Calculated properties

tetragonal Ni<sub>2</sub>PtFe<sub>2</sub>Mn (P4mm), Fe<sub>Mn</sub><sup>0</sup> center, 54-atom supercell, referenced to the pure elements by MACE-MPA-0 (machine-learned potential) (remark: not the ground state) -> formation energy 0.0 eV
hexagonal IrTi<sub>6</sub>Ge<sub>2</sub> (P-62m), V<sub>Ge</sub><sup>0</sup> center, 27-atom supercell, referenced to the pure elements by r²SCAN+SOC -> formation energy 3.8 eV
tetragonal MnNb<sub>5</sub> (P4/mmm), V<sub>Nb</sub><sup>0</sup> center (next to 4 Mn and 10 Nb), niobium-rich, 24 atoms/cell by PET-OMat-S (machine-learned potential) -> formation energy 3.3 eV
monoclinic Al<sub>2</sub>In<sub>6</sub>P<sub>5</sub>Sb<sub>3</sub> (Pm), V<sub>P</sub><sup>0</sup> center (site 4 of 5), 32-atom supercell, referenced to the pure elements by SevenNet-0 (machine-learned potential) -> formation energy 1.5 eV
LaZn4 (Cmcm), neutral Zn vacancy (site 3 of 3), 30-atom cell, Zn-rich by BEEF-vdW (remark: doubtful: it includes the strain energy of another functional's geometry) -> formation energy 1.0 eV
tetragonal Cr<sub>3</sub>Mo<sub>2</sub>Ta<sub>3</sub>N<sub>4</sub> (P4mm), Mo<sub>Cr</sub><sup>0</sup> center (14-fold site), 48-atom supercell, referenced to the pure elements by GGA-PBEsol -> formation energy 0.3 eV
ZrPdAs (P63/mmc), neutral Zr vacancy (site 1 of 2), 36-atom cell, from the pure elements by GGA-PBEsol -> formation energy 2.7 eV
monoclinic Sn<sub>2</sub>Si<sub>6</sub>C<sub>5</sub>Ge<sub>3</sub> (Pm), Ge<sub>Sn</sub><sup>0</sup> center (next to 2 C), 32-atom supercell, referenced to the pure elements by LDA (remark: doubtful: it includes the strain energy of another functional's geometry) -> formation energy -1.0 eV
hexagonal Nb<sub>4</sub>B<sub>2</sub>SnGe (P-6m2), Sn<sub>Ge</sub><sup>0</sup> center, 32-atom supercell, referenced to the pure elements by GGA-PBEsol -> formation energy 0.7 eV
tetragonal TlCs<sub>2</sub>Cl<sub>5</sub> (I4mm), V<sub>Tl</sub><sup>0</sup> center, 32-atom supercell, referenced to the pure elements by GGA-PBEsol -> formation energy 3.7 eV
MnAgAl2 (P4/mmm), neutral Mn-on-Ag antisite, 32-atom cell, from the pure elements by GGA-PBEsol -> formation energy 0.3 eV
trigonal Au<sub>2</sub>Pt<sub>3</sub> (P-3m1), V<sub>Au</sub><sup>0</sup> center, gold-rich, 35 atoms/cell by SevenNet-0 (machine-learned potential) -> formation energy 0.5 eV